First-principles data

crystal	symmetry	theory	result
Al₃CoEr	Pnma	r2SCAN, harmonic	top of the phonon spectrum by r2SCAN 403 cm⁻¹; lowest phonon among the waves that double the cell (negative if imaginary) by r2SCAN 41 cm⁻¹; ratio of the lowest phonon gap's upper edge to its lower (1 if there is no gap) by r2SCAN 1.03; harmonic heat capacity per volume at 298 K by r2SCAN 2.181 MJ/(m³·K)
BaCl₂O₆	Fdd2	r2SCANh	magnetic moment 0.00 μB per atom